Calculated properties

- Li_i in a-SiCN:H ([H] = 39 at.%), average of the lowest-energy sites of the cells: DFT (r2SCAN) (remark: not checked against measurements; the glass is a bond-switching model; charge or spin leaves the guest in some cells) charge-state transition level (1+/0) referenced to the VBM 2.74 eV
- monoclinic HfO2 (space group P21/c), C on O's site next to interstitial H, on the O site with 4 Hf neighbours at a mean 2.20 Å, net spin 1 μB at charge -2 and 0 μB at charge -3: hybrid DFT (HSE06) (remark: one charge is never the lowest (negative U); the pair isn't bound at some charges) charge-state transition level (2-/3-) referenced to the VBM 3.16 eV, charge-state transition level (2-/3-) under the CBM 2.56 eV
- BN (space group F-43m), Ni on B's site: DD-RSH-CAM (remark: less sure for a partly filled d or f shell; a charge may not be stable; this method missed its lab check) charge-state transition level (1-/2-) referenced to the VBM 6.39 eV, charge-state transition level (1-/2-) under the CBM 0.15 eV
- sinoite (disilicon dinitride oxide), Pd in an interstitial position (Pd_i): G0W0@r²SCAN + r²SCAN relaxation energies (remark: a lower state may be missing; less sure for a partly filled d or f shell; the host's gap may be too narrow; not converged with the cell's size; not checked against measurements) charge-state transition level (1+/0) referenced to the VBM 3.34 eV, charge-state transition level (0/2-) referenced to the VBM 5.90 eV
- cubic diamond (carbon), F in an interstitial position (F_i): r²SCAN with HSE06 band edges (remark: a lower state may be missing; the host's gap may be too narrow) charge-state transition level (1+/0) referenced to the VBM 3.40 eV, charge-state transition level (1+/0) under the CBM 1.90 eV
- zinc-blende GeSi (space group F-43m), interstitial N: DD-RSH-CAM (remark: a lower state may be missing; this method missed its lab check) charge-state transition level (1+/0) referenced to the VBM 0.33 eV, charge-state transition level (1+/0) under the CBM 0.68 eV, charge-state transition level (0/1-) referenced to the VBM 0.59 eV, charge-state transition level (0/1-) under the CBM 0.41 eV
- C substitutional at the S site of freestanding single-layer 1T-HfS2: r²SCAN+rVV10 (remark: the same atoms are lower as another defect; such values missed their lab check) charge-state transition level (1+/0) referenced to the VBM 0.51 eV, charge-state transition level (1+/0) under the CBM 1.11 eV, ε(+1/0) vs. vacuum -6.20 eV, charge-state transition level (0/2-) referenced to the VBM 0.92 eV, charge-state transition level (0/2-) under the CBM 0.71 eV, ε(0/-2) vs. vacuum -5.79 eV
- 3R-indium monoselenide, Ge at the Se position (Ge_Se), site 3a, first coordination shell 3 × In, average site–In distance 2.65 Å: hybrid DFT (HSE06) (remark: a charge may not be stable) charge-state transition level (1-/2-) referenced to the VBM 1.11 eV, charge-state transition level (1-/2-) under the CBM 0.04 eV
- α-quartz germania (space group P3121), C in an interstitial position (C_i): DD-RSH-CAM (remark: a lower state may be missing; the host's gap may be too wide; not converged with the cell's size; this method missed its lab check) charge-state transition level (4+/2+) referenced to the VBM 3.88 eV, charge-state transition level (4+/2+) under the CBM 4.78 eV, charge-state transition level (2+/0) referenced to the VBM 4.63 eV, charge-state transition level (2+/0) under the CBM 4.03 eV
- B1 magnesium oxide, As in an interstitial position (As_i): DD-RSH-CAM (remark: a lower state may be missing; the host's gap may be too wide; this method missed its lab check) charge-state transition level (3+/1+) referenced to the VBM 4.93 eV, charge-state transition level (3+/1+) under the CBM 3.60 eV, charge-state transition level (1+/1-) referenced to the VBM 5.14 eV, charge-state transition level (1+/1-) under the CBM 3.39 eV
- interstitial Co in amorphous Al2O3, average of the lowest-energy sites of the cells: DFT (r2SCAN) (remark: not checked against measurements; a learned potential made the glass; an electronic state is unsure; inside a band) charge-state transition level (3+/2+) referenced to the VBM -0.13 eV
- β-silicon nitride, H in an interstitial position next to P at the Si position (H_i–P_Si), minimum-energy configuration at every charge state: DFT (r2SCAN) (remark: not checked against measurements) charge-state transition level (0/2-) referenced to the VBM 3.64 eV, pressure coefficient of the (0/-2) transition level relative to the valence band maximum 14 meV/GPa, d[EC − ε(0/-2)]/dP 1 meV/GPa
- Ta on Zr's site beside an adatom of H in free-standing monolayer 1T-ZrS2: r²SCAN+rVV10 + SOC (remark: depends on the cell's size; the same atoms are lower as another defect; such values missed their lab check) charge-state transition level (0/1-) referenced to the VBM 1.70 eV, charge-state transition level (0/1-) under the CBM -0.20 eV, ε(0/-1) vs. vacuum -5.06 eV
- cubic lanthana, Ge at the La position (Ge_La), site 8a, first coordination shell 6 × O, average site–O distance 2.45 Å: hybrid DFT (HSE06) (remark: r2SCAN misplaces the host's 4f levels; the host's gap may be too narrow; this method missed its lab check) charge-state transition level (1+/1-) referenced to the VBM 3.06 eV, charge-state transition level (1+/1-) under the CBM 1.89 eV
- cubic indium(III) oxide, Ni at the In position (Ni_In), minimum-energy configuration at every charge state: hybrid DFT (HSE06) (remark: not checked against measurements) charge-state transition level (0/1-) referenced to the VBM 1.46 eV, pressure coefficient of the (0/-1) transition level relative to the valence band maximum 31 meV/GPa, d[EC − ε(0/-1)]/dP 6 meV/GPa
- wurtzite gallium nitride (space group P63mc), P at the N position next to F at the N position (P_N–F_N), minimum-energy configuration at every charge state: hybrid DFT (HSE06) (remark: its two charges lie on unlike sites or axes; not checked against measurements) charge-state transition level (2+/0) referenced to the VBM 2.29 eV, pressure coefficient of the (+2/0) transition level relative to the valence band maximum -4 meV/GPa, d[EC − ε(+2/0)]/dP 42 meV/GPa